First-principles data

amorphous In-Ga oxide (In:Ga = 1:1), O atom (bonded to 3 Ga; 2.74 Å from the defect) at interstitial H (charge -1; as H on metal; nearest metals Ga at 1.5 Å, Ga at 2.6 Å, Ga at 2.9 Å, In at 2.9 Å and Ga at 3.0 Å) by HSE06 on r²SCAN geometries (remark: such values missed their lab check; a learned potential made the glass; usually not the lowest form at this charge; includes a lasting rearrangement of the glass) -> NQCC C_Q for ¹⁷O 4.66 MHz
a-InZnO (In:Zn = 2:1), O atom (bonded to 3 In; to 3 In and 1 Zn without the defect; 1.87 Å from the defect) at an O vacancy (charge +2; the missing O was bonded to 3 In; nearest metals In at 2.1 Å, In at 2.5 Å, In at 2.8 Å, Zn at 3.0 Å and Zn at 3.3 Å) by LAK on r²SCAN geometries (remark: such values missed their lab check; a learned potential made the glass; includes a lasting rearrangement of the glass; the sign means little, as η is near 1) -> NQCC C_Q for ¹⁷O -3.11 MHz